Calculated properties

Q: What does DFT-r2SCAN give for ScSn3 (P63/mmc)?
A: The theoretical Eg is 0.00 eV.